First-principles data

When a vacancy on the Mg sublattice in Li4Ca2MgSi2N6 (C2/m) is calculated with r2SCAN with HSE06 band edges, the unpaired electron count at charge +2 is 2.
When interstitial Ga in La3GaO6 (Cmc21) is calculated with r2SCAN with HSE06 band edges, the unpaired electron count at charge 0 is 1, the unpaired electron count at charge -1 is 0.00 and the unpaired electron count at charge -3 is 0.00.
When O vacancy in MgCrO4 (Cmcm) (site 8f at 0 0.25 0.04) is calculated with r2SCAN with HSE06 band edges (remark: further charges may be stable), the unpaired electron count at charge 0 is 2.
We ran r2SCAN with HSE06 band edges on an Al interstitial in GaAlO3 (Pna21) (remark: further charges may be stable) and found that its unpaired electron count at charge +3 is 0.00 and its unpaired electron count at charge +2 is 1.
When Hf vacancy in HfZr3O8 (I-42m) is calculated with r2SCAN with HSE06 band edges, the unpaired electron count at charge 0 is 0.00.
We ran r2SCAN+rVV10 with HSE06 band edges on Br substituting for Se in Tl3VSe4 (I-43m) (remark: further charges may be stable) and found that its unpaired electron count at charge -1 is 2.
We ran r2SCAN with HSE06 band edges on interstitial O in Mg2Ti3O8 (P63mc) (remark: further charges may be stable) and found that its unpaired electron count at charge +4 is 2.
When a B interstitial in Na3BP2 (P21/c) is calculated with r2SCAN with HSE06 band edges (remark: further charges may be stable), the unpaired electron count at charge +2 is 1 and the unpaired electron count at charge -3 is 0.00.
We ran r2SCAN with HSE06 band edges on N substituting for S in Mg2HgCdS4 (I-42m) and found that its unpaired electron count at charge 0 is 1.
When antisite Cd on the N sublattice in CdCN2 (R-3m) is calculated with r2SCAN with HSE06 band edges (remark: further charges may be stable), the unpaired electron count at charge -2 is 1.
We ran r2SCAN with HSE06 band edges on Co on Ta's site in TaVO5 (P21/c) (site 4e at 0.06 0.25 0.36) and found that its unpaired electron count at charge +2 is 2.
When Co on Sr's site in Sr2(CN2)Cl2 (C2/m) is calculated with r2SCAN with HSE06 band edges (remark: further charges may be stable), the unpaired electron count at charge -3 is 2.
We ran r2SCAN with HSE06 band edges on Zr substituting for Y in YBS3O12 (C2/c) and found that its unpaired electron count at charge -1 is 2.
When a vacancy on the Sn sublattice in Ba4Sn3O10 (I4/mmm) (2a position with (x, y, z) = (0, 0, 0)) is calculated with r2SCAN with HSE06 band edges, the unpaired electron count at charge +2 is 2.
We ran r2SCAN+rVV10 with HSE06 band edges on interstitial Be in MgBe2Te3 (Cc) and found that its unpaired electron count at charge +2 is 0.00, its unpaired electron count at charge +1 is 1, its unpaired electron count at charge 0 is 0.00, its unpaired electron count at charge -1 is 1 and its unpaired electron count at charge -2 is 0.00.
We ran r2SCAN with HSE06 band edges on Ta substituting for Hf in RbHfF5 (Cmce) and found that its unpaired electron count at charge -1 is 2.
We ran r2SCAN with HSE06 band edges on a Ta interstitial in Bi7Ta3O18 (P1) and found that its unpaired electron count at charge +5 is 0.00, its unpaired electron count at charge +3 is 0.00 and its unpaired electron count at charge +1 is 0.00.
When Sb substituting for Sn in Ca2SnO4 (Pbam) is calculated with r2SCAN with HSE06 band edges, the unpaired electron count at charge -1 is 0.00.
We ran r2SCAN with HSE06 band edges on a vacancy on the Ta sublattice in AlTaO4 (I41md) and found that its unpaired electron count at charge +3 is 2.
We ran r2SCAN with HSE06 band edges on a vacancy on the O sublattice in Sr6Pd5O15 (C2) (Wyck. 4c, x/a = 0.14, y/b = 0.85, z/c = 0.85) and found that its unpaired electron count at charge -2 is 2.
When Fe substituting for Y in Y3Al5O12 garnet is calculated with r2SCAN with HSE06 band edges, the unpaired electron count at charge -2 is 3.
We ran r2SCAN+rVV10 with HSE06 band edges on Zr vacancy in ZrS2 (R-3m) and found that its unpaired electron count at charge +2 is 0.00, its unpaired electron count at charge +1 is 1, its unpaired electron count at charge 0 is 0.00, its unpaired electron count at charge -2 is 0.00 and its unpaired electron count at charge -4 is 0.00.
When a Nb interstitial in Wadsley–Roth Nb9O21(PO4) (I-4) is calculated with r2SCAN with HSE06 band edges (remark: further charges may be stable; By its imaginary polar vibration the perfect crystal would distort at 0 K, and these numbers are for the undistorted form), the unpaired electron count at charge +3 is 2.
When Mg substituting for Cu in Cu3NbSe2S2 (Cmm2) (Wyck. 4c, x/a = 0.25, y/b = 0.25, z/c = 0.48) is calculated with r2SCAN with HSE06 band edges (remark: further charges may be stable), the unpaired electron count at charge -1 is 2.
When Ti on Ta's site in Li2TaNbO6 (R3) is calculated with r2SCAN with HSE06 band edges, the unpaired electron count at charge +1 is 0.00.
We ran r2SCAN+rVV10 with HSE06 band edges on Mg substituting for Cu in sulvanite-type Cu3VTe4 (remark: further charges may be stable) and found that its unpaired electron count at charge -1 is 2.
We ran r2SCAN with HSE06 band edges on a N interstitial in InAl7N8 (Cm) and found that its unpaired electron count at charge +3 is 0.00.
We ran r2SCAN with HSE06 band edges on antisite Ti on the Mg sublattice in MgTi2O2(PO4)2 (P21/c) (remark: further charges may be stable) and found that its unpaired electron count at charge 0 is 2.
We ran r2SCAN with HSE06 band edges on antisite N on the B sublattice in Sr2CaBN3 (P4/mmm) (remark: further charges may be stable) and found that its unpaired electron count at charge -2 is 2.
When an O interstitial in Zn3(AsO4)2 (P21/c) is calculated with r2SCAN with HSE06 band edges, the unpaired electron count at charge +2 is 2, the unpaired electron count at charge +1 is 1, the unpaired electron count at charge 0 is 0.00 and the unpaired electron count at charge -2 is 0.00.
We ran r2SCAN with HSE06 band edges on Zr substituting for Y in xenotime YPO4 (I41/amd) and found that its unpaired electron count at charge -1 is 2.
We ran r2SCAN+rVV10 with HSE06 band edges on C substituting for O in Te2SO7 (Pmn21) (4b site (0.24, 0.91, 0.87)) (remark: further charges may be stable) and found that its unpaired electron count at charge +4 is 0.00, its unpaired electron count at charge +2 is 0.00, its unpaired electron count at charge 0 is 0.00, its unpaired electron count at charge -1 is 1 and its unpaired electron count at charge -2 is 0.00.